Calculated properties

Crystal; Space group; Case; Method; Remark; Result
indium monoantimonide-I; -; tantalum dopant on an indium site (Ta_In), 1 in every 16 substituted; r²SCAN; -; "net spin magnetization integrated over the cell 2 Bohr magnetons; maximum atom-resolved spin moment 1.206 Bohr magnetons"
cubic barium zirconium oxide; Pm-3m; iridium dopant on a zirconium site (Ir_Zr), 1 in every 8 substituted; r²SCAN+rVV10; -; "net spin magnetization integrated over the cell 1 Bohr magnetons; maximum atom-resolved spin moment 0.527 Bohr magnetons"
Pt2NiGa; P4/mmm; Sn substituting for Ga, 1 in 8; optB86b-vdW; doubtful: the cells may be in different spin or electronic states, so their differences needn't come from the stated change; net spin magnetization integrated over the cell 4.371 Bohr magnetons
W3MoS5Te3; P3m1; neutral S vacancy (site 1 of 5), 36-atom cell; HISS; doubtful; "net spin magnetization integrated over the cell 0.198 Bohr magnetons; maximum atom-resolved spin moment 0.421 Bohr magnetons"
Al3As4B3Sb2; P3m1; zinc dopant on an aluminum site (Zn_Al) (site 3 of 3), 16.7% Zn doping; r²SCAN; doubtful; "net spin magnetization integrated over the cell 0.291 Bohr magnetons; maximum atom-resolved spin moment 0.047 Bohr magnetons"
lutetium disilicate; C2/m; silver dopant on a lutetium site (Ag_Lu), 1 in every 6 substituted; Hartree-Fock; -; "net spin magnetization integrated over the cell 2 Bohr magnetons; maximum atom-resolved spin moment 1.384 Bohr magnetons"
cubic tin(IV) oxide; Pa-3; lithium dopant on a tin site (Li_Sn), 1 in every 16 substituted; r²SCAN; -; "net spin magnetization integrated over the cell 3 Bohr magnetons; maximum atom-resolved spin moment 0.382 Bohr magnetons"
Cu2MgO4; Imma; neutral lithium in an interstitial position (Li_i), calculated in a cell of 28 atoms; HISS; -; "net spin magnetization integrated over the cell 5 Bohr magnetons; maximum atom-resolved spin moment 1.064 Bohr magnetons"
delafossite copper(I) gallium oxide; -; sodium dopant on a gallium site (Na_Ga), 7.69% Na doping; r²SCAN; -; "net spin magnetization integrated over the cell 2 Bohr magnetons; maximum atom-resolved spin moment 0.173 Bohr magnetons"
Cd2S3Te3Zn4; P3m1; silver dopant on a cadmium site (Ag_Cd) (next to 3 S and 1 Te), 1 in every 8 substituted; r²SCAN; doubtful; "net spin magnetization integrated over the cell 0.468 Bohr magnetons; maximum atom-resolved spin moment 0.072 Bohr magnetons"
LuCuO3; Pnma; F substituting for O (next to 2 Cu), 1 in 24; GGA-PBEsol; doubtful; "net spin magnetization integrated over the cell 0.106 Bohr magnetons; maximum atom-resolved spin moment 0.012 Bohr magnetons"
Cd2S2TeZn; P3m1; indium dopant on a cadmium site (In_Cd) (site 4 of 4), 6.25% In doping; HSE; doubtful: a missing or small moment may come from starting with too little spin, or none; "net spin magnetization integrated over the cell 0.000 Bohr magnetons; maximum atom-resolved spin moment 0.000 Bohr magnetons"
ordered In0.375Ga0.125Al0.5As; Cm; silicon dopant on an indium site (Si_In) (site 3 of 3), 1 in every 6 substituted; GGA-PBEsol; doubtful; "net spin magnetization integrated over the cell 0.364 Bohr magnetons; maximum atom-resolved spin moment 0.055 Bohr magnetons"
O11SrTa4; P6322; iridium dopant on a tantalum site (Ir_Ta) (site 2 of 2), 1 in every 8 substituted; r²SCAN+rVV10; -; "net spin magnetization integrated over the cell 2 Bohr magnetons; maximum atom-resolved spin moment 0.932 Bohr magnetons"
Cu2CdGeSe4; Pmn21; Br substituting for Se (site 3 of 3), 1 in 16; r²SCAN+rVV10; -; "net spin magnetization integrated over the cell 0.926 Bohr magnetons; maximum atom-resolved spin moment 0.180 Bohr magnetons"
Mg2MnO6Pb; R3; neutral missing magnesium atom (v_Mg) (site 2 of 2), calculated in a cell of 40 atoms; PBEsol+U; -; "net spin magnetization integrated over the cell 10 Bohr magnetons; maximum atom-resolved spin moment 3.060 Bohr magnetons"
zinc selenite; Pnma; phosphorus dopant on an oxygen site (P_O) (1-fold site), 8.33% P doping; DFT-LDA; -; "net spin magnetization integrated over the cell 1 Bohr magnetons; maximum atom-resolved spin moment 0.308 Bohr magnetons"
Mn2S6Sn; C2/m; neutral missing sulfur atom (v_S) (next to 3 Mn), calculated in a cell of 27 atoms; rVV10; -; "net spin magnetization integrated over the cell 17.93 Bohr magnetons; maximum atom-resolved spin moment 2.990 Bohr magnetons"
AsBaO5Pd; C2/c; tellurium dopant on an arsenic site (Te_As), 1 in every 4 substituted; r²SCAN; doubtful; "net spin magnetization integrated over the cell 0.333 Bohr magnetons; maximum atom-resolved spin moment 0.099 Bohr magnetons"
AgAlSe4Sn; I-4; arsenic dopant on a selenium site (As_Se), 1 in every 20 substituted; r²SCAN+D3(BJ)-ATM; -; "net spin magnetization integrated over the cell 1 Bohr magnetons; maximum atom-resolved spin moment 0.400 Bohr magnetons"
Al3BN2P2; P-4m2; neutral missing nitrogen atom (v_N), calculated in a cell of 64 atoms; r²SCAN+D3(BJ); -; net spin magnetization integrated over the cell 1 Bohr magnetons
double perovskite GeLa2MgO6; -; molybdenum dopant on a magnesium site (Mo_Mg), 1 in every 4 substituted; r²SCAN+rVV10; -; "net spin magnetization integrated over the cell 2 Bohr magnetons; maximum atom-resolved spin moment 1.245 Bohr magnetons"
wurtzite zinc monosulfide; P63mc; iridium dopant on a zinc site (Ir_Zn), 1 in every 18 substituted; GGA-PBEsol; -; "net spin magnetization integrated over the cell 3 Bohr magnetons; maximum atom-resolved spin moment 1.322 Bohr magnetons"
BaSe4SrTi; P21/m; niobium dopant on a titanium site (Nb_Ti), 1 in every 4 substituted; mBEEF; -; "net spin magnetization integrated over the cell 0.999 Bohr magnetons; maximum atom-resolved spin moment 0.711 Bohr magnetons"
iron(III) arsenate; C2; manganese dopant on an iron site (Mn_Fe), 1 in every 4 substituted; PBEsol+SOC; -; "net spin magnetization integrated over the cell 0.999 Bohr magnetons; maximum atom-resolved spin moment 3.888 Bohr magnetons; largest absolute orbital contribution to an atom's magnetic moment 0.033 Bohr magnetons"
Pb5Sn2Se7; Immm; neutral Sn-on-Se antisite (site 4 of 4), 28-atom cell; HSE; doubtful; "net spin magnetization integrated over the cell 0.500 Bohr magnetons; maximum atom-resolved spin moment 0.112 Bohr magnetons"
orthorhombic SiS2; Ibam; Bi substituting for Si, 1 in 16; rVV10; -; "net spin magnetization integrated over the cell 1 Bohr magnetons; maximum atom-resolved spin moment 0.134 Bohr magnetons"
CdZnO2; I-42d; neutral Zn vacancy, 32-atom cell; GGA-PBEsol; doubtful: the moment doesn't fit the electron count, so bands are partly filled on this k-mesh; "net spin magnetization integrated over the cell 1.779 Bohr magnetons; maximum atom-resolved spin moment 0.251 Bohr magnetons"
S4SiSr2; P21/m; bismuth dopant on a sulfur site (Bi_S) (site 2 of 3), 1 in every 16 substituted; EV93; -; "net spin magnetization integrated over the cell 1 Bohr magnetons; maximum atom-resolved spin moment 0.377 Bohr magnetons"
Ca6OSi2; P21/c; hafnium dopant on a calcium site (Hf_Ca) (site 1 of 3), 1 in every 24 substituted; r²SCAN+D3(BJ)-ATM; -; "net spin magnetization integrated over the cell 2 Bohr magnetons; maximum atom-resolved spin moment 0.276 Bohr magnetons"
LiLa2FeO6; R-3; Br substituting for Fe, 1 in 4; GGA-PBEsol; not the ground state; "net spin magnetization integrated over the cell 9 Bohr magnetons; maximum atom-resolved spin moment 2.216 Bohr magnetons"
Sn2TiO4; P42/mbc; Ga substituting for Sn, 1 in 8; WC; -; "net spin magnetization integrated over the cell 1 Bohr magnetons; maximum atom-resolved spin moment 0.469 Bohr magnetons"